Simulation summary

Compound  Symmetry  Functional  Remark  Incompressibility [GPa]
ordered BaAgAs<sub>0.5</sub>Sb<sub>0.5</sub>  P-6m2  PBEsol  -  48
Mo<sub>2</sub>TiSi<sub>2</sub>C<sub>5</sub>  P3m1  PET-MAD-S 1.6 (machine-learned potential)  -  202
Rb<sub>2</sub>GeF<sub>4</sub>Br<sub>2</sub>  I4/mmm  PET-MAD-S 1.6+D3(BJ) (machine-learned potential)  -  20
KLiMgTe2  I-4m2  PET-MAD-S 1.6+D3(BJ) (machine-learned potential)  -  20
AgBrCl  P2<sub>1</sub>/m  rVV10  -  26
RhTaTi<sub>2</sub>  P4/mmm  PET-OMat-S (machine-learned potential)  -  163
ordered CdS<sub>0.25</sub>Se<sub>0.5</sub>Te<sub>0.25</sub>  Amm2  PBEsol  -  50
Y6InBiC2  Fm-3m  HSE12  -  84
Sn<sub>3</sub>PbTe<sub>2</sub>Se<sub>2</sub>  Cmmm  LDA  -  53
Al<sub>2</sub>Ni<sub>2</sub>VTa  P-4m2  MACE-MPA-0 (machine-learned potential)  -  141
SnCoCdSe<sub>4</sub>  I-4  MACE-MPA-0 (machine-learned potential)  not the ground state  23
TiSiC2  P63mc  r2SCAN  -  189
PtMg<sub>2</sub>Sr  R3m  PBEsol  -  41
OsWV<sub>4</sub>  Cmmm  PBEsol  -  261
FeYOSe<sub>2</sub>  C2/m  PBEsol  -  107
Sn<sub>3</sub>CaTe<sub>4</sub>  Pm-3m  SG4  -  48